{"formula": "an adlayer of NH2 on Ni/Si-terminated NiSi(010) (axes b < a < c)", "case": "1.16 nm² cell", "xc": "optB88-vdW//rev-vdW-DF2", "remark": "not checked against measurements; the surface itself rearranges", "adlayer formation energy per adsorbate at 12.1/nm², with gaseous NH₃ and H₂ as reference states [eV]": -0.45}
{"formula": "CH₃CH(CH₃)O-covered Si/Ti-terminated Ti₅Si₃(0001)", "case": "slab cell with a surface area of 1.44 nm²", "xc": "r2SCAN+rVV10//rev-vdW-DF2", "remark": "not checked against measurements; run without spin, with rev-vdW-DF2's change with spin added", "mean energy of formation per adspecies at a surface density of 2.1 nm⁻², relative to CH₄(g), H₂O(g) and H₂(g) [eV]": -0.52}
{"formula": "overlayer of F atoms on the mixed Mo/Si termination of tetragonal MoSi₂(110)", "case": "slab cell with a surface area of 1.25 nm²", "xc": "optB88-vdW//rev-vdW-DF2", "remark": "not checked against measurements; at best metastable in rev-vdW-DF2", "E_f per adsorbate at 16.8 nm⁻² (average, referenced to F₂(g)) [eV]": -3.24}
{"formula": "atomic nitrogen overlayer on the tungsten (110) surface", "case": "slab cell with a surface area of 1.14 nm²", "xc": "RPBE//rev-vdW-DF2", "E_f per adsorbate at 14.1 nm⁻² (average, referenced to N₂(g)) [eV]": -0.84}
{"formula": "SiH₃/PtSi(011), Si-terminated (axes b < a < c)", "case": "slab cell with a surface area of 1.58 nm²", "xc": "r2SCAN+rVV10//rev-vdW-DF2", "remark": "not checked against measurements", "adlayer formation energy per adsorbate at 7.6/nm², with gaseous SiH₄ and H₂ as reference states [eV]": -0.62, "adlayer formation energy per adsorbate at 8.9/nm², with gaseous SiH₄ and H₂ as reference states [eV]": -0.35, "adlayer formation energy per adsorbate at 10.1/nm², with gaseous SiH₄ and H₂ as reference states [eV]": -0.10}
{"formula": "adlayer of acac on Ru(10-11)", "case": "0.93 nm² cell, acac: acetylacetonate", "xc": "rev-vdW-DF2", "remark": "not checked against measurements; at best metastable in rev-vdW-DF2; a forced packing, past saturation", "mean energy of formation per adspecies at a surface density of 5.4 nm⁻², relative to CH₄(g), H₂O(g) and H₂(g) [eV]": 5.25}
{"formula": "adlayer of acac on Ru/Si-terminated CsCl-type RuSi(110)", "case": "1.7 nm² cell, acac: acetylacetonate", "xc": "optB88-vdW//rev-vdW-DF2", "remark": "not checked against measurements", "mean energy of formation per adspecies at a surface density of 0.6 nm⁻², relative to CH₄(g), H₂O(g) and H₂(g) [eV]": 4.30, "mean energy of formation per adspecies at a surface density of 1.2 nm⁻², relative to CH₄(g), H₂O(g) and H₂(g) [eV]": 4.24, "mean energy of formation per adspecies at a surface density of 1.8 nm⁻², relative to CH₄(g), H₂O(g) and H₂(g) [eV]": 4.23, "mean energy of formation per adspecies at a surface density of 2.4 nm⁻², relative to CH₄(g), H₂O(g) and H₂(g) [eV]": 4.32, "mean energy of formation per adspecies at a surface density of 2.9 nm⁻², relative to CH₄(g), H₂O(g) and H₂(g) [eV]": 4.37, "mean energy of formation per adspecies at a surface density of 3.5 nm⁻², relative to CH₄(g), H₂O(g) and H₂(g) [eV]": 4.60}
{"formula": "CN-covered Al-terminated RuAl(100)", "case": "slab cell with a surface area of 1.07 nm²", "xc": "RPBE//rev-vdW-DF2", "remark": "not checked against measurements", "mean energy of formation per adspecies at a surface density of 0.9 nm⁻², relative to CH₄(g), NH₃(g) and H₂(g) [eV]": 2.35, "mean energy of formation per adspecies at a surface density of 3.7 nm⁻², relative to CH₄(g), NH₃(g) and H₂(g) [eV]": 2.45, "mean energy of formation per adspecies at a surface density of 5.6 nm⁻², relative to CH₄(g), NH₃(g) and H₂(g) [eV]": 2.59, "mean energy of formation per adspecies at a surface density of 7.4 nm⁻², relative to CH₄(g), NH₃(g) and H₂(g) [eV]": 2.79}
{"formula": "atomic fluorine overlayer on the molybdenum (321) surface", "case": "slab cell with a surface area of 1.11 nm²", "xc": "r2SCAN+rVV10//rev-vdW-DF2", "remark": "may be too high, as it was run without spin", "E_f per adsorbate at 17.1 nm⁻² (average, referenced to F₂(g)) [eV]": -4.13, "E_f per adsorbate at 18.0 nm⁻² (average, referenced to F₂(g)) [eV]": -4.07}
{"formula": "overlayer of SiH₃ on the TiSi₂(131) slab terminated by both Si and Ti atoms (Strukturbericht C54, bulk axes a < b < c)", "case": "slab cell with a surface area of 1.11 nm²", "xc": "RPBE//rev-vdW-DF2", "remark": "not checked against measurements", "adlayer formation energy per adsorbate at 6.3/nm², with gaseous SiH₄ and H₂ as reference states [eV]": -0.19, "adlayer formation energy per adsorbate at 8.1/nm², with gaseous SiH₄ and H₂ as reference states [eV]": 0.19}
{"formula": "SiH₃-covered Si-terminated NbSi₂(10-12)", "case": "slab cell with a surface area of 1.53 nm²", "xc": "rev-vdW-DF2", "remark": "not checked against measurements", "adlayer formation energy per adsorbate at 0.7/nm², with gaseous SiH₄ and H₂ as reference states [eV]": -0.98, "adlayer formation energy per adsorbate at 2.6/nm², with gaseous SiH₄ and H₂ as reference states [eV]": -0.96, "adlayer formation energy per adsorbate at 3.9/nm², with gaseous SiH₄ and H₂ as reference states [eV]": -0.89, "adlayer formation energy per adsorbate at 5.2/nm², with gaseous SiH₄ and H₂ as reference states [eV]": -0.83, "adlayer formation energy per adsorbate at 6.5/nm², with gaseous SiH₄ and H₂ as reference states [eV]": -0.68, "adlayer formation energy per adsorbate at 7.8/nm², with gaseous SiH₄ and H₂ as reference states [eV]": -0.55}
{"formula": "acac adlayer on Co/Si-terminated CoSi(100)", "case": "1.56 nm² cell, acac: acetylacetonate", "xc": "rev-vdW-DF2", "remark": "not checked against measurements", "mean energy of formation per adspecies at a surface density of 0.6 nm⁻², relative to CH₄(g), H₂O(g) and H₂(g) [eV]": 3.62, "mean energy of formation per adspecies at a surface density of 1.3 nm⁻², relative to CH₄(g), H₂O(g) and H₂(g) [eV]": 3.57, "mean energy of formation per adspecies at a surface density of 1.9 nm⁻², relative to CH₄(g), H₂O(g) and H₂(g) [eV]": 3.68, "mean energy of formation per adspecies at a surface density of 2.6 nm⁻², relative to CH₄(g), H₂O(g) and H₂(g) [eV]": 3.85, "mean energy of formation per adspecies at a surface density of 3.2 nm⁻², relative to CH₄(g), H₂O(g) and H₂(g) [eV]": 4.05, "mean energy of formation per adspecies at a surface density of 3.8 nm⁻², relative to CH₄(g), H₂O(g) and H₂(g) [eV]": 4.52}
{"formula": "NH/Cu(111)", "case": "slab cell with a surface area of 0.9 nm²", "xc": "RPBE//rev-vdW-DF2", "remark": "at best metastable in rev-vdW-DF2; lies above a mixture of thinner and denser layers in rev-vdW-DF2; may be far too high, as forms that rebuild the surface were set aside", "adlayer formation energy per adsorbate at 12.2/nm², with gaseous NH₃ and H₂ as reference states [eV]": 2.25}
{"formula": "layer of I adatoms on the Al-terminated (110) surface of Al₃Ta", "case": "slab cell with a surface area of 1.4 nm²", "xc": "optB88-vdW//rev-vdW-DF2", "remark": "not checked against measurements; at best metastable in rev-vdW-DF2", "E_f per adsorbate at 7.2 nm⁻² (average, referenced to I2(g)) [eV]": -1.34}
{"formula": "Cp-covered Co(0001)", "case": "slab cell with a surface area of 0.85 nm²", "xc": "optB88-vdW//rev-vdW-DF2", "remark": "not checked against measurements", "adlayer formation energy per adsorbate at 1.2/nm², with gaseous CH₄ and H₂ as reference states [eV]": 4.37, "adlayer formation energy per adsorbate at 2.4/nm², with gaseous CH₄ and H₂ as reference states [eV]": 4.55, "adlayer formation energy per adsorbate at 3.5/nm², with gaseous CH₄ and H₂ as reference states [eV]": 4.81}
{"formula": "adlayer of dmap on Ni-terminated δ-Ni2Si(100) (axes b < a < c)", "case": "1.57 nm² cell, dmap: 1-dimethylamino-2-propoxide", "xc": "r2SCAN+rVV10//rev-vdW-DF2", "remark": "not checked against measurements", "average formation energy ΔE_form per adsorbed species at 0.6 adsorbates/nm², with gaseous CH₄, H₂O, NH₃ and H₂ as references [eV]": 2.77, "average formation energy ΔE_form per adsorbed species at 1.3 adsorbates/nm², with gaseous CH₄, H₂O, NH₃ and H₂ as references [eV]": 2.83, "average formation energy ΔE_form per adsorbed species at 1.9 adsorbates/nm², with gaseous CH₄, H₂O, NH₃ and H₂ as references [eV]": 2.95, "average formation energy ΔE_form per adsorbed species at 2.5 adsorbates/nm², with gaseous CH₄, H₂O, NH₃ and H₂ as references [eV]": 3.35, "average formation energy ΔE_form per adsorbed species at 3.2 adsorbates/nm², with gaseous CH₄, H₂O, NH₃ and H₂ as references [eV]": 3.64}
{"formula": "an adlayer of atomic H on Si-terminated MnP-type RhSi(011) (axes b < a < c)", "case": "1.58 nm² cell", "xc": "RPBE//rev-vdW-DF2", "remark": "not checked against measurements; lies above a mixture of thinner and denser layers in rev-vdW-DF2", "E_f per adsorbate at 2.5 nm⁻² (average, referenced to H₂(g)) [eV]": -0.20, "E_f per adsorbate at 5.1 nm⁻² (average, referenced to H₂(g)) [eV]": -0.20}
{"formula": "adlayer of EtCp on Si-terminated IrSi(011) (axes b < a < c)", "case": "slab cell with a surface area of 1.57 nm²", "xc": "r2SCAN+rVV10//rev-vdW-DF2", "remark": "not checked against measurements", "adlayer formation energy per adsorbate at 5.1/nm², with gaseous CH₄ and H₂ as reference states [eV]": 7.30}
{"formula": "NH₂/t-WSi₂(112), Si-terminated surface", "case": "slab cell with a surface area of 1.24 nm²", "xc": "RPBE//rev-vdW-DF2", "remark": "not checked against measurements; the surface itself rearranges", "adlayer formation energy per adsorbate at 13.7/nm², with gaseous NH₃ and H₂ as reference states [eV]": 0.04, "adlayer formation energy per adsorbate at 16.1/nm², with gaseous NH₃ and H₂ as reference states [eV]": 0.31}
{"formula": "N(CH₃)₂-covered Al/Rh-terminated RhAl(110)", "case": "slab cell with a surface area of 1.01 nm²", "xc": "RPBE//rev-vdW-DF2", "remark": "not checked against measurements", "mean energy of formation per adspecies at a surface density of 1.0 nm⁻², relative to CH₄(g), NH₃(g) and H₂(g) [eV]": 2.56, "mean energy of formation per adspecies at a surface density of 2.0 nm⁻², relative to CH₄(g), NH₃(g) and H₂(g) [eV]": 2.54, "mean energy of formation per adspecies at a surface density of 3.0 nm⁻², relative to CH₄(g), NH₃(g) and H₂(g) [eV]": 2.62, "mean energy of formation per adspecies at a surface density of 4.0 nm⁻², relative to CH₄(g), NH₃(g) and H₂(g) [eV]": 2.64, "mean energy of formation per adspecies at a surface density of 4.9 nm⁻², relative to CH₄(g), NH₃(g) and H₂(g) [eV]": 3.02, "mean energy of formation per adspecies at a surface density of 5.9 nm⁻², relative to CH₄(g), NH₃(g) and H₂(g) [eV]": 3.49}
{"formula": "layer of SiH adsorbed on the scandium/silicon-terminated (010) facet of ScSi (indexed with c < a < b)", "case": "slab cell with a surface area of 1.16 nm²", "xc": "RPBE//rev-vdW-DF2", "remark": "not checked against measurements; lies above a mixture of thinner and denser layers in rev-vdW-DF2", "adlayer formation energy per adsorbate at 5.2/nm², with gaseous SiH₄ and H₂ as reference states [eV]": -0.10}
{"formula": "atomic carbon overlayer on the iridium (211) surface", "case": "slab cell with a surface area of 1.09 nm²", "xc": "r2SCAN+rVV10//rev-vdW-DF2", "remark": "lies above a mixture of thinner and denser layers in rev-vdW-DF2", "adlayer formation energy per adsorbate at 6.4/nm², with gaseous CH₄ and H₂ as reference states [eV]": 1.77}
{"formula": "Cp-covered Rh(111)", "case": "slab cell with a surface area of 1.01 nm²", "xc": "r2SCAN+rVV10//rev-vdW-DF2", "remark": "not checked against measurements; the slab's lower magnetic state isn't used", "adlayer formation energy per adsorbate at 1.0/nm², with gaseous CH₄ and H₂ as reference states [eV]": 4.02, "adlayer formation energy per adsorbate at 2.0/nm², with gaseous CH₄ and H₂ as reference states [eV]": 4.13, "adlayer formation energy per adsorbate at 3.0/nm², with gaseous CH₄ and H₂ as reference states [eV]": 4.30, "adlayer formation energy per adsorbate at 4.0/nm², with gaseous CH₄ and H₂ as reference states [eV]": 4.70}
{"formula": "Si-terminated HfSi(210) (unit cell with b < c < a) with an adsorbed layer of NH₂", "case": "slab cell with a surface area of 1.07 nm²", "xc": "optB88-vdW//rev-vdW-DF2", "remark": "not checked against measurements", "adlayer formation energy per adsorbate at 0.9/nm², with gaseous NH₃ and H₂ as reference states [eV]": -0.89, "adlayer formation energy per adsorbate at 3.7/nm², with gaseous NH₃ and H₂ as reference states [eV]": -0.88, "adlayer formation energy per adsorbate at 5.6/nm², with gaseous NH₃ and H₂ as reference states [eV]": -0.84, "adlayer formation energy per adsorbate at 7.5/nm², with gaseous NH₃ and H₂ as reference states [eV]": -0.77, "adlayer formation energy per adsorbate at 11.2/nm², with gaseous NH₃ and H₂ as reference states [eV]": -0.51, "adlayer formation energy per adsorbate at 15.0/nm², with gaseous NH₃ and H₂ as reference states [eV]": -0.15}